DFT results

B2 PdMg, (111) surface, Mg-terminated, with Pd beneath by r2SCAN meta-GGA -> electron work function 3.39 eV
ZnPd2CaSr (Imm2), (101) surface, terminated by a half layer of Zn, with Ca beneath by r2SCAN meta-GGA -> electron work function 2.88 eV
Al4Zr5 (P63/mcm), (0001) surface, Zr2Al-terminated, with Zr3Al3 beneath by r2SCAN meta-GGA -> electron work function 3.10 eV
InPtLa (P-62m), (10-10) surface, La-terminated, with Pt beneath by r2SCAN meta-GGA -> electron work function 2.89 eV